Simulation summary

## InGaZnO4 (amorphous), O atom (bonded to 2 In and 2 Zn; 3.31 Å from the defect) at an O vacancy holding two H (charge +2; as one H on metal and a hydroxyl; the missing O was bonded to 1 In, 1 Ga and 1 Zn; nearest metals Ga at 1.8 Å, In at 2.4 Å, Zn at 2.5 Å, Zn at 3.0 Å and Ga at 3.6 Å)
r2SCAN results
remark: not checked against measurements; a learned potential made the glass; without the cell's charged background, about 0.2 eV higher per unit of positive charge; with the core hole its sign may differ
initial-state O 1s binding energy relative to the average for oxygen in the defect-free film: 0.49 eV
initial-state chemical shift of the O 1s XPS binding energy from the same atom's defect-free value: 0.05 eV